Task: estimate the DFT (r2SCAN) result for Cu3Hf (Pmmn).
Answer: free-carrier plasma energy without interband screening 4.48 eV, lowest bare plasma energy over all polarisations 3.88 eV, position of the lowest plasmon resonance 14.23 eV, solar energy absorption of an opaque layer 42 %, luminous transmittance of a 10 nm thick film 29 % and width of the energy range where the principal components of Re ε differ in sign 0.00 eV

Q: What does DFT (r2SCAN) give for Sn2Pd3La2 (C2/m)?
A: The free-carrier plasma energy without interband screening is 3.57 eV, the lowest bare plasma energy over all polarisations is 2.32 eV, the position of the lowest plasmon resonance is 12.23 eV, the −ε_1/ε_2 at 633 nm is 0.09, the solar energy absorption of an opaque layer is 44 % and the luminous transmittance of a 10 nm thick film is 28 %.

Task: estimate the DFT (r2SCAN) result for Sc4PS3 (I4/mmm).
Answer: free-carrier plasma energy without interband screening 5.10 eV, lowest bare plasma energy over all polarisations 3.23 eV, position of the lowest plasmon resonance 2.15 eV, energy width of the transparent range above the plasmon 0.00 eV, −ε_1/ε_2 at 633 nm 0.98 and solar energy absorption of an opaque layer 40 %

Task: estimate the DFT (r2SCAN) result for AuAg3Sr2 (Fmmm).
Answer: free-carrier plasma energy without interband screening 4.61 eV, lowest bare plasma energy over all polarisations 3.99 eV, position of the lowest plasmon resonance 7.87 eV, −ε_1/ε_2 at 633 nm 0.55, solar energy absorption of an opaque layer 37 % and luminous transmittance of a 10 nm thick film 38 %